* a-In–Ga–Zn–O with cation ratio In:Ga:Zn = 3:1:1, O vacancy holding one H (charge 0; as H on metal; the missing O was bonded to 2 In and 2 Zn; nearest metals Zn at 1.8 Å, In at 2.1 Å, Zn at 2.5 Å, In at 2.5 Å and Zn at 3.7 Å): HSE (remark: not checked against measurements; a learned potential made the glass; a separate and much higher structure than the next lower charge's; it may ionize in a larger cell) E(q) − [E(q+1) + E(q−1)]/2 (positive means charge state q is never stable) 2.08 eV
* aqueous-phase Si–H hydrolysis by H2O in the Si(SiH3)3-H cluster model of Si, no extra explicit waters, [etchant] = 1 mol/L, direct path with no adduct formed: ωB97M-V/C-PCM//B3LYP-D4 (remark: this method missed its lab check; the change with temperature is unreliable) log10 of the reaction rate per bond in 1/s from the Eyring equation for pure water at 80 °C -15.7, log10 of the reaction rate per bond in 1/s from the Eyring equation for pure water at 160 °C -11.2